DFT results

* Fr3As2Br9 (P-3m1, No. 164): r²SCAN+rVV10 per-atom electron population of the occupied As(4s) states 1.9, VBM-referenced center of mass of the occupied As 4s partial DOS -9.72 eV, per-atom electron population of the occupied As(4p) states 2.4, per-atom electron population of the occupied Br(4p) states 5.4, VBM-referenced center of mass of the occupied Br 4p partial DOS -1.78 eV
* In2FeSbO7 (Imma, No. 74): r²SCAN+U per-atom electron population of the occupied Fe(3d) states 5.6, VBM-referenced center of mass of the occupied Fe 3d partial DOS -5.82 eV, per-atom electron population of the occupied In(5s) states 0.6, VBM-referenced center of mass of the occupied In 5s partial DOS -5.67 eV, per-atom electron population of the occupied In(5p) states 0.7, VBM-referenced center of mass of the occupied In 5p partial DOS -4.05 eV
* C8H11N5 (P-1, No. 2): r²SCAN+rVV10 per-atom electron population of the occupied C(2p) states 2.8, VBM-referenced center of mass of the occupied C 2p partial DOS -5.68 eV, per-atom electron population of the occupied H(1s) states 0.6, VBM-referenced center of mass of the occupied H 1s partial DOS -6.57 eV, per-atom electron population of the occupied N(2p) states 3.1, VBM-referenced center of mass of the occupied N 2p partial DOS -4.82 eV
* Ac2CuO4 (I4/mmm): r²SCAN+U per-atom electron population of the occupied O(2p) states 4.8, VBM-referenced center of mass of the occupied O 2p partial DOS -2.27 eV
* La2GaSi3 (Pmm2): r2SCAN per-atom electron population of the occupied La(5d) states 2.2, La 5d-band center vs. E_F (occupied states) -2.51 eV, per-atom electron population of the occupied La(4f) states 0.2, La 4f-band center vs. E_F (occupied states) -1.55 eV, per-atom electron population of the occupied Ga(4s) states 1.0, Ga 4s-band center vs. E_F (occupied states) -7.74 eV
* C7H8Cl3N4ORe (P-1, No. 2): r²SCAN+rVV10 per-atom electron population of the occupied N(2p) states 3.1, VBM-referenced center of mass of the occupied N 2p partial DOS -6.55 eV, per-atom electron population of the occupied H(1s) states 0.7, VBM-referenced center of mass of the occupied H 1s partial DOS -7.28 eV, per-atom electron population of the occupied Cl(3p) states 5.5, VBM-referenced center of mass of the occupied Cl 3p partial DOS -2.67 eV
* C10H4Ba2O9 (C2/c, No. 15): r²SCAN+rVV10 per-atom electron population of the occupied Ba(5p) states 6.0, VBM-referenced center of mass of the occupied Ba 5p partial DOS -10.56 eV, per-atom electron population of the occupied H(1s) states 0.5, VBM-referenced center of mass of the occupied H 1s partial DOS -6.01 eV, per-atom electron population of the occupied C(2p) states 2.4, VBM-referenced center of mass of the occupied C 2p partial DOS -5.07 eV
* Ag2Pd5La (I4/mmm, No. 139): r2SCAN per-atom electron population of the occupied La(5d) states 2.1, La 5d-band center vs. E_F (occupied states) -2.91 eV, per-atom electron population of the occupied La(4f) states 0.3, La 4f-band center vs. E_F (occupied states) -2.20 eV, per-atom electron population of the occupied Pd(4d) states 9.4, Pd 4d-band center vs. E_F (occupied states) -2.35 eV
* Ba5Se4Br (Immm, No. 71): r²SCAN+rVV10 per-atom electron population of the occupied Ba(5p) states 6.0, Ba 5p-band center vs. E_F (occupied states) -14.75 eV, per-atom electron population of the occupied Se(4p) states 5.4, Se 4p-band center vs. E_F (occupied states) -3.64 eV, per-atom electron population of the occupied Br(4p) states 5.8, Br 4p-band center vs. E_F (occupied states) -6.37 eV
* Ga2PdLa (Cmmm, No. 65): r2SCAN per-atom electron population of the occupied Ga(4s) states 1.1, Ga 4s-band center vs. E_F (occupied states) -6.44 eV, per-atom electron population of the occupied Ga(4p) states 2.1, Ga 4p-band center vs. E_F (occupied states) -2.39 eV
* PtSrF6 (P-31c, No. 163): r2SCAN per-atom electron population of the occupied Pt(5d) states 7.3, VBM-referenced center of mass of the occupied Pt 5d partial DOS -3.12 eV, per-atom electron population of the occupied F(2p) states 5.6, VBM-referenced center of mass of the occupied F 2p partial DOS -3.36 eV
* Sn4Pd4Sr3 (C2/m, No. 12): r2SCAN per-atom electron population of the occupied Pd(4d) states 9.5, Pd 4d-band center vs. E_F (occupied states) -3.01 eV, per-atom electron population of the occupied Sn(5s) states 1.5, Sn 5s-band center vs. E_F (occupied states) -7.44 eV, per-atom electron population of the occupied Sn(5p) states 3.1, Sn 5p-band center vs. E_F (occupied states) -2.33 eV
* SmAsS (Pnma, No. 62): r2SCAN per-atom electron population of the occupied Sm(5d) states 1.9, per-atom electron population of the occupied As(4s) states 1.7, As 4s-band center vs. E_F (occupied states) -10.80 eV, per-atom electron population of the occupied As(4p) states 3.4, per-atom electron population of the occupied S(3p) states 4.7, S 3p-band center vs. E_F (occupied states) -3.08 eV
* Zn2Cu2Ni5 (C2/m, No. 12): r2SCAN per-atom electron population of the occupied Ni(3d) states 9.0, Ni 3d-band center vs. E_F (occupied states) -1.69 eV, per-atom electron population of the occupied Cu(3d) states 9.8, Cu 3d-band center vs. E_F (occupied states) -3.13 eV, per-atom electron population of the occupied Zn(3d) states 10, Zn 3d-band center vs. E_F (occupied states) -7.43 eV
* AlY2La (Amm2, No. 38): r2SCAN per-atom electron population of the occupied La(5d) states 2.6, La 5d-band center vs. E_F (occupied states) -1.36 eV, per-atom electron population of the occupied La(4f) states 0.1, La 4f-band center vs. E_F (occupied states) -0.86 eV, per-atom electron population of the occupied Y(4d) states 2.0, Y 4d-band center vs. E_F (occupied states) -1.19 eV
* PdNiLa2O6 (R-3, No. 148): r²SCAN+U per-atom electron population of the occupied La(5d) states 1.1, VBM-referenced center of mass of the occupied La 5d partial DOS -2.82 eV, per-atom electron population of the occupied La(4f) states 0.2, VBM-referenced center of mass of the occupied La 4f partial DOS -1.98 eV, per-atom electron population of the occupied Ni(3d) states 8.1, VBM-referenced center of mass of the occupied Ni 3d partial DOS -2.80 eV